Computed values

Within r²SCAN+rVV10, C₄H₈N₄O₂ (P-1, triclinic) is found to have an electron band mass of 3.30 m_0. Within r2SCAN meta-GGA, GdLiO₂ (Pnma, orthorhombic) is found to have an electron band mass of 1.70 m_0.